Computed values

We ran PBEsol on HSE06 geometries on Cr_Si in beta-Si3N4 (P63/m) (q = 0, S = 1, approx. Cs point group) and found that its net spin on all the Cr atoms is 1.77 electrons, its net spin on all the N atoms is 0.15 electrons and its net spin on all the Si atoms is 0.08 electrons.
We ran HSE on Cr_Ga in InGaZnO4 (P2/m) (row-ordered Ga/Zn, charge state +1, S = 1, approximately Cs symmetry) and found that its net spin on all the Cr atoms is 1.95 electrons, its net spin on all the Ga atoms is 0.01 electrons, its net spin on all the In atoms is 0.01 electrons, its net spin on all the O atoms is 0.04 electrons and its net spin on all the Zn atoms is 0.00 electrons.